crystalline Pt gate electrode on amorphous HfO2, with 2 O/nm² at the interface | r2SCAN with HSE06 band edges (remark: a learned potential made the glass; doubtful) | p-type SBH 2.131 eV
amorphous P0.6Ti0.4O2.3 on GaN | r2SCAN with hybrid band edges (remark: a learned potential made the glass) | VBO (semiconductor relative to the insulator) 1.327 eV
Ir3Ca gate electrode on amorphous ZrO2 | r2SCAN with HSE06 band edges (remark: a learned potential made the glass; doubtful) | p-type SBH 4.068 eV
ML BiOI/Ru(10-10) | r2SCAN+rVV10 with HSE06 band edges (remark: this method failed a lab check: a barrier's change between two contacts, against spectra) | p-type SBH 2.483 eV
crystalline HfMoC2 gate electrode on amorphous ZrO2, with 4.5 O/nm² at the interface | r2SCAN with HSE06 band edges (remark: a learned potential made the glass; doubtful) | p-type SBH 4.149 eV
crystalline Ti3WN4 on amorphous Al2O3 with 7 O/nm² between them | r2SCAN with HSE06 band edges (remark: a learned potential made the glass; doubtful) | p-type SBH 2.569 eV
Fe3Lu gate electrode on amorphous SiO2 | r2SCAN with HSE06 band edges (remark: a learned potential made the glass; doubtful) | p-type SBH 5.734 eV
Ru gate electrode on amorphous HfSiO4 | r2SCAN with HSE06 band edges (remark: a learned potential made the glass; doubtful) | p-type SBH 4.15 eV
crystalline Os3Hf gate electrode on amorphous Al2O3, with 7 O/nm² at the interface | r2SCAN with HSE06 band edges (remark: a learned potential made the glass; doubtful) | p-type SBH 3.803 eV
amorphous Sn0.7La0.3O1.85/4H-SiC interface | r2SCAN with hybrid band edges (remark: a learned potential made the glass) | VBO (semiconductor relative to the insulator) 2.106 eV
Pt3In gate electrode on amorphous ZrO2 | r2SCAN with HSE06 band edges (remark: a learned potential made the glass; doubtful) | p-type SBH 3.145 eV
TlW gate electrode on amorphous ZrO2 | r2SCAN with HSE06 band edges (remark: a learned potential made the glass; doubtful) | p-type SBH 3.83 eV
crystalline Hf3WC4 gate electrode on amorphous HfSiO4 | r2SCAN with HSE06 band edges (remark: a learned potential made the glass; doubtful) | p-type SBH 4.48 eV
crystalline TaZrN2 gate electrode on amorphous Al2O3, with 7 O/nm² at the interface | r2SCAN with HSE06 band edges (remark: a learned potential made the glass; doubtful) | p-type SBH 3.498 eV
Y3Cd gate electrode on amorphous Al2O3 | r2SCAN with HSE06 band edges (remark: a learned potential made the glass; doubtful) | p-type SBH 4.891 eV
ML BiOI/Cu(110) | r2SCAN+rVV10 with HSE06 band edges (remark: this method failed a lab check: a barrier's change between two contacts, against spectra) | p-type SBH 2.681 eV